Simulation summary

When tetragonal CoFeTa₄ (space group I422) is calculated with r²SCAN, the formation energy from the elements is -0.07 eV atom⁻¹.

When hexagonal AgSiSr (space group P6₃/mmc) is calculated with HSE06, the formation energy from the elements is -0.28 eV atom⁻¹.

We ran HSE06 on BeSe (space group P42/mnm) (remark: doubtful: it includes the strain energy of another functional's geometry) and found that its formation energy from the elements is -0.88 eV atom⁻¹.

We ran r2SCAN+rVV10 on rhombohedral O₂PbV (space group R3̄m) and found that its formation energy from the elements is -1.88 eV atom⁻¹.